O4 Si1 Ti1 [R-3m, No. 166], on the lattice of HfSiO4 / DFT (PBE) / mean distance to the nearest neighbour 1.754 Å / mean distance from the Ti site to its 4 nearest neighbours 1.861 Å
ordered SnS<sub>0.5</sub>Te<sub>0.5</sub> [R-3m, No. 166], on the lattice of Pb2STe / PET-OMAD-S (machine-learned potential) / shear modulus (Hill average) 21.48 GPa / Young's modulus (Hill average) 53.93 GPa / elastic constant C11 62.57 GPa / elastic constant C12 19.87 GPa / elastic constant C13 27.73 GPa / elastic constant C33 54.68 GPa